{"compound": "amorphous La20Al20O60", "system": "substitutional titanium impurity at the lanthanum site", "method": "HSE06", "remark": "this method failed its lab check; a learned potential made the glass", "SD of the (+1/0) level above E_V over sites [eV]": 0.10, "SD of the (0/-1) level above E_V over sites [eV]": 0.10}
{"compound": "amorphous 42.6Al2O3–36.8SiO2–16.2TiO2–4.4La2O3 (mol%)", "method": "r²SCAN+rVV10", "remark": "a learned potential made the glass", "harmonic lattice specific heat C_V at 100 K [J g⁻¹ K⁻¹]": 0.225, "harmonic lattice specific heat C_V at 150 K [J g⁻¹ K⁻¹]": 0.373, "harmonic lattice specific heat C_V at 200 K [J g⁻¹ K⁻¹]": 0.500, "harmonic lattice specific heat C_V at 250 K [J g⁻¹ K⁻¹]": 0.604, "harmonic lattice specific heat C_V at 300 K [J g⁻¹ K⁻¹]": 0.687, "harmonic lattice specific heat C_V at 400 K [J g⁻¹ K⁻¹]": 0.805}